Simulation summary

one Mn atom on an ideal, vacancy-free GaSe ML membrane (freestanding) (transition state for permeation through the layer) was studied in r2SCAN+rVV10, where its distance from the sheet's mid-plane equals 0.91 Å, its Bader charge of Mn equals 0.58 e, its Hirshfeld moment of Mn equals 3.26 μB, its net spin moment equals 3 μB, its shortest Mn-Ga distance equals 2.31 Å and its shortest Mn-Se distance equals 2.59 Å.

Within r2SCAN + T-matrix and Boltzmann transport, W on C's site in 3C-SiC (F-43m) (charge +4, W relaxed off the site, like an interstitial beside a vacancy, no free-carrier scattering, 1e20 defects/cm³) (remark: this method missed its lab check on dopants that give free carriers) is found to have a mean phonon-defect scattering rate from the mass change alone (2 THz) of 4.0 ns⁻¹, a mean phonon-defect scattering rate from the mass change alone (3 THz) of 50 ns⁻¹, a mean phonon-defect scattering rate from the mass change alone (4 THz) of 720 ns⁻¹, a mean phonon-defect scattering rate from the mass change alone (6 THz) of 140 ns⁻¹, a mean phonon-defect scattering rate from the mass change alone (8 THz) of 66 ns⁻¹ and a mean phonon-defect scattering rate from the mass change alone (12 THz) of 78 ns⁻¹.

Within ωB97M-V//ωB97X-D3(BJ), the gas-phase dissociation SnFI2⁺ → SnFI + I⁺ (remark: not checked against measurements) is found to have a dissociation energy at 0 K of 2.86 eV.

decomposition of adsorbed Co(CO)₃ to adsorbed Co(CO)₂ and adsorbed CO on the Co(0001) surface was studied in harmonic transition-state theory on r2SCAN+rVV10//rev-vdW-DF2 (remark: the same calculation in rev-vdW-DF2 missed its lab check on barriers; a ligand is bound by another atom than usual; the program warned about an electronic state), where its log10 of the forward rate constant in s⁻¹ (200 °C) equals 9.2, its log10 of the forward rate constant in s⁻¹ (300 °C) equals 9.8 and its log10 of the forward rate constant in s⁻¹ (400 °C) equals 10.2.

Within r2SCAN on HSE06 geometries, Si on N's site in beta-Si3N4 (P63/m) (charge +2, spin 1/2, on the N site with 3 Si at a mean 1.73 Å, about C1 symmetry, nucleus: Si with 4 N at 1.71 to 1.87 Å, 2.91 Å from the atom with the most spin) is found to have a net spin on the atom (in its Voronoi cell) of 0.005 electrons.

The band of the antisymmetric Hf-O stretch of O bonded to two Al and Hf (mixed with the skeletal bend at Al bonded to six O; one mode per cell) at the reacting site after the step O-H* + O-HfCl3* → (O)2HfCl2* + HCl (earlier: HfCl4 binds at O-H and loses Cl as HCl) on hydroxylated α-Al₂O₃(0001) surface with 15.3 bridging OH groups per nm² (supercell cross-section 1.4 nm²) was studied in r2SCAN+rVV10 (remark: the product may have lower forms), where its mean length of the stretching bonds equals 1.921 Å and its Cartesian force constant between the bond's two atoms (along the bond) equals 21.7 eV/Å².

Within PBE0-D3(BJ)/SMD//B3LYP-D4, the aqueous cleavage of the B-O bond of B(OH)F-OSi(OH)3 (a cluster model of borosilicate glass) by HF2⁻ (3 further explicit waters, etchant at 1 mol/L, associative path) (remark: this method missed its lab check; the change with temperature is unreliable) is found to have a log10 of the Eyring rate per bond in s⁻¹ (80 °C, 1 mol/L of etchant) of 4.1.

the gas-phase dissociative ionization e⁻ + GaMe2(SiMe3) → GaMe2 + SiMe3⁺ + 2 e⁻ was studied in B2GP-PLYP-D3(BJ)//ωB97X-D3(BJ) (remark: not checked against measurements), where its thermochemical threshold energy at 0 K equals 9.11 eV.

A vacancy of Si next to interstitial Li in diamond cubic Si (Fd-3m) (net spin 3 μB at charge 0 and 2 μB at charge -1) was studied in DFT-r2SCAN (remark: the spin is unsure; such barriers missed their lab check, and real ones can be far lower), where its Marcus capture barrier (electron capture at charge 0) equals 0.07 eV and its Marcus capture barrier (hole capture at charge -1) equals 0.35 eV.

Within binary-encounter-Bethe (BEB) theory on Hartree-Fock orbitals with an ωB97M-V threshold, gaseous OsO4 (name: osmium tetroxide) (remark: not checked against measurements; its ionization threshold is unsure; Hartree-Fock's electronic state may differ from DFT's) is found to have a peak total electron-impact ionization cross section of 8.53 Å² and an electron energy at the peak of the ionization cross section of 104 eV.

the aqueous cleavage of the Si-O bond of SiF2-O in the ring SiF2O(SiH2O)2 (a cluster model of strained SiO2) by water (associative reaction in pure water with 3 more waters included explicitly) was studied in ωB97M-V/SMD//B3LYP-D4 (remark: this method missed its lab check; the change with temperature is unreliable), where its Gibbs energy barrier at 80 °C (largest rise from the reactants or any minimum reached first) equals 45.3 kJ/mol, its log10 of the Eyring rate per bond in s⁻¹ (80 °C, in pure water) equals 6.2, its Gibbs energy barrier at 160 °C (largest rise from the reactants or any minimum reached first) equals 58.3 kJ/mol and its log10 of the Eyring rate per bond in s⁻¹ (160 °C, in pure water) equals 5.9.

Within rev-vdW-DF2 with HSE06 band edges, aluminum at an interstitial site in rhombohedral antimony telluride (R3̄m, rhombohedral) (μi = μi(pure element) for every species) (remark: an unsure finite-size correction; a lower state may be missing; not checked against measurements) is found to have a formation energy with Fermi level in mid gap of 0.43 eV and a most stable charge with Fermi level in mid gap of 1 e.

Within DFT-r2SCAN, an O atom (bonded to 2 In and 2 Zn at 1.98 to 2.17 Å) (the lower in coupling of 2 such) in a-InGaZnO (In:Ga:Zn = 5:1:3) (melt-quench model no. 1, without defects) (remark: such values missed their lab check; a learned potential made the glass) is found to have a quadrupole coupling C_Q of ¹⁷O of -2.63 MHz and a field-gradient asymmetry η of 0.67.

Arsenic at an interstitial site in magnesium oxide (MgO) (in the q = +3 charge state) was studied in DFT-HSE06, where its on-site force constant of As (softest direction) equals 31.8 eV/Å², its on-site force constant of As (intermediate direction) equals 31.8 eV/Å² and its on-site force constant of As (stiffest direction) equals 43.5 eV/Å².

an intermediate of the gas-phase ligand exchange HfF4 + TiCl4 → HfClF3 + TiCl3F (singlet, with both the old and the new bonds) was studied in ωB97X-D3(BJ), where its entropy at 298 K and 1 bar relative to the separated reactants equals -142.3 J/(mol K) and its total Hirshfeld charge on the first reactant's atoms equals -0.07 e.

Within HSE06 on r2SCAN geometries, a Zn atom (bonded to 5 O; 3.54 Å from the defect) at an O vacancy holding two H (charge 0; as two H on metals; the missing O was bonded to 2 Ga and 2 Zn; nearest metals Ga at 1.8 Å, Zn at 2.1 Å, Ga at 2.7 Å, Zn at 2.7 Å and Zn at 3.6 Å) in a-InGaZnO₄ (low density, 5.24 g/cc) (remark: such values missed their lab check; a learned potential made the glass; includes a lasting rearrangement of the glass) is found to have a quadrupole coupling C_Q of ⁶⁷Zn of 20.3 MHz.

amorphous InGaO_x (In/Ga = 1/1) (non-defective) was studied in DFT-r2SCAN (remark: such values missed their lab check; a learned potential made the glass), where its mean size of the quadrupole coupling C_Q of ¹⁷O (mean over 4 quenched samples) equals 4.19 MHz, its mean size of the quadrupole coupling C_Q of ¹⁷O (lowest of 4 quenched samples) equals 4.03 MHz, its mean size of the quadrupole coupling C_Q of ¹⁷O (highest of 4 quenched samples) equals 4.43 MHz, its scatter (1σ) of the mean size of the quadrupole coupling C_Q of ¹⁷O (over 4 quenched samples) equals 0.17 MHz, its mean size of the quadrupole coupling C_Q of ⁷¹Ga (mean over 4 quenched samples) equals 16.2 MHz and its mean size of the quadrupole coupling C_Q of ⁷¹Ga (lowest of 4 quenched samples) equals 15.3 MHz.

the gas-phase EI fragmentation pathway N₂H + e⁻ → N₂ + H⁺ + 2e⁻ (parent molecule: diazenyl radical) was studied in ωB97M-V//ωB97X-D3(BJ) (remark: not checked against measurements; the neutral has a lower form), where its thermochemical threshold energy at 0 K equals 13.16 eV.

the reaction SiCl3N(CH3)2* → SiCl2N(CH3)2* + Cl* on Si-terminated hexagonal MoSi2(10-11) was studied in optB88-vdW//rev-vdW-DF2 (remark: not checked against measurements), where its reaction energy (each species adsorbed separately) equals -1.04 eV.

Within RPBE//rev-vdW-DF2, the reaction MoO2Cl* → MoOCl* + O* on Mo(110) precovered with 8.0 O per nm² (1.12 nm² cell) (remark: the barrier may be too high, as the path starts above the reactants' lowest state; the saddle has no imaginary mode on a rigid slab; the layer rearranges into a higher form than its reference, and a lower one may exist) is found to have a reverse activation barrier from the separately adsorbed products of 0.86 eV and an energy of the transition state less that on the clean surface, both relative to the gas of 1.76 eV.

amorphous indium gallium oxide (In:Ga = 3:1 in atomic ratio) with interstitial hydrogen (simulation cell of 180 atoms, sample ID 7) was studied in DFT-r2SCAN (remark: a learned potential made the glass; not checked against measurements), where its mean energy over all O sites, relative to the most stable form found (charge +1) equals 0.77 eV and its standard deviation of the energy over all O sites (charge +1) equals 0.38 eV.

Within DFT-PBEsol, monoclinic HfO₂ (P21/c) alloyed with Gd and Nb at 6.25% and 6.25% of the metal sites, respectively (zero stress, one Hf₂₈Gd₂Nb₂O₆₄ special quasirandom structure (SQS)) (remark: not checked against measurements) is found to have a mean optical permittivity of 5.07.

Within rev-vdW-DF2, the elementary step CH₃OH* + Cl* → CH₃O* + HCl* on Ru(0001) (remark: not checked against measurements) is found to have a reaction energy (each species adsorbed separately) of 1.31 eV.

Hf on Al's site in AlSb (F-43m) (with chemical potentials relative to the elements of 0 eV for Hf and 0 eV for Al) was studied in r2SCAN+rVV10 with HSE06 band edges (remark: not checked against measurements), where its formation energy with Fermi level at valence band top (charge +1) equals 0.57 eV, its formation energy with Fermi level at valence band top (charge -1) equals 3.25 eV, its formation energy with Fermi level at valence band top (charge -2) equals 5.14 eV, its formation energy with Fermi level at valence band top (charge -3) equals 7.50 eV and its formation energy with Fermi level in mid gap equals 1.45 eV.